{"formula": "Y6N5", "sg": "C2/m", "case": "(10-1) surface", "xc": "r²SCAN", "surface energy [J/m2]": 1.10}
{"formula": "Cr2SiO5", "sg": "I41/amd", "case": "(001) surface", "xc": "r²SCAN", "surface energy [J/m2]": 1.68}
{"formula": "ZrSi2O6(110)", "sg": "C2/c, no. 15", "xc": "r²SCAN", "surface energy [J/m2]": 0.96}
{"formula": "Nb2WO3(001)", "sg": "P4/mmm, no. 123", "xc": "r²SCAN", "surface energy [J/m2]": 1.71}
{"formula": "Ba4Pd3Cu3", "sg": "R3m", "case": "(0001) surface", "xc": "r2SCAN+rVV10", "surface energy [J/m2]": 0.27}
{"formula": "scheelite-type SrMoO4", "sg": "I41/a", "case": "(211) surface", "xc": "r²SCAN", "surface energy [J/m2]": 0.68}
{"formula": "Pb4Sn2NbAsO13(10-1)", "sg": "C2, no. 5", "xc": "r²SCAN", "remark": "perhaps lowered by a distortion", "surface energy [J/m2]": 0.89}
{"formula": "TaAs4O8F(001)", "sg": "P4mm, no. 99", "xc": "r²SCAN", "remark": "may be polar", "surface energy [J/m2]": 0.38}
{"formula": "Ba3Al6Ge2O16", "sg": "P1", "case": "(1-10) surface", "xc": "r²SCAN", "surface energy [J/m2]": 1.28}
{"formula": "Ag2CdGeS4(120)", "sg": "Pmn21, no. 31", "xc": "r²SCAN", "remark": "perhaps lowered by a distortion", "surface energy [J/m2]": 0.25}
{"formula": "Zn2AsI(102)", "sg": "I-42d, no. 122", "xc": "r2SCAN+rVV10", "surface energy [J/m2]": 0.52}
{"formula": "Sr2AlRhO6(11-20)", "sg": "P63mc, no. 186", "xc": "r²SCAN", "surface energy [J/m2]": 0.98}
{"formula": "majindeite (Mg2Mo3O8)", "case": "(11-20) face", "xc": "r²SCAN", "surface energy [J/m2]": 1.47}
{"formula": "RaAg(010)", "sg": "Cmcm, no. 63", "xc": "r²SCAN", "surface energy [J/m2]": 0.26}
{"formula": "ordered FeSe1.5S0.5(011)", "sg": "P21, no. 4", "case": "no spin", "xc": "r2SCAN+rVV10", "surface energy [J/m2]": 1.38}
{"formula": "SrLa4Pb2GeBi(20-1)", "sg": "C2/m, no. 12", "xc": "r²SCAN", "surface energy [J/m2]": 0.87}
{"formula": "MoP", "sg": "P-6m2", "case": "(10-11) surface", "xc": "r²SCAN", "surface energy [J/m2]": 2.11}
{"formula": "RhPS(201)", "sg": "P213, no. 198", "xc": "r2SCAN+rVV10", "remark": "may be polar", "surface energy [J/m2]": 2.03}
{"formula": "CsRbCd2Br6(01-12)", "sg": "R32, no. 155", "xc": "r2SCAN+rVV10", "surface energy [J/m2]": 0.25}
{"formula": "Li4Sr3Ge2N6(201)", "sg": "C2/m, no. 12", "xc": "r²SCAN", "surface energy [J/m2]": 0.51}
{"formula": "KGaSnSi4P2(11-20)", "sg": "P3m1, no. 156", "xc": "r2SCAN+rVV10", "surface energy [J/m2]": 1.16}
{"formula": "K5MnZrNbO5F6", "sg": "P4", "case": "(001) surface, another cut", "xc": "r2SCAN+U+rVV10", "surface energy [J/m2]": 0.33}
{"formula": "Mg2InGa4(100)", "sg": "I4/mmm, no. 139", "xc": "r²SCAN", "surface energy [J/m2]": 0.78}
{"formula": "Pa3C(001)", "sg": "Immm, no. 71", "xc": "r2SCAN+rVV10", "surface energy [J/m2]": 1.77}
{"formula": "CoPtSi(001)", "sg": "Pnma, no. 62", "xc": "r²SCAN", "surface energy [J/m2]": 1.85}
{"formula": "Mg3Sb2(100)", "sg": "Fdd2, no. 43", "xc": "r²SCAN", "surface energy [J/m2]": 0.45}
{"formula": "La2RhIrO6(010)", "sg": "C2/m, no. 12", "xc": "r²SCAN", "surface energy [J/m2]": 1.18}
{"formula": "SmAcBe2O5", "sg": "P21/c", "case": "(100) surface", "xc": "r²SCAN", "surface energy [J/m2]": 1.11}
{"formula": "Sc4SnS8(001)", "sg": "C2/m, no. 12", "xc": "r²SCAN", "surface energy [J/m2]": 0.39}
{"formula": "PbW2O6", "sg": "Fm-3m", "case": "(100) surface", "xc": "r²SCAN", "surface energy [J/m2]": 1.13}
{"formula": "ZrNb13N(001)", "sg": "P4/mmm, no. 123", "xc": "r²SCAN", "surface energy [J/m2]": 1.65}
{"formula": "LiBeP(0001)", "sg": "R3m, no. 160", "xc": "r2SCAN+rVV10", "surface energy [J/m2]": 0.68}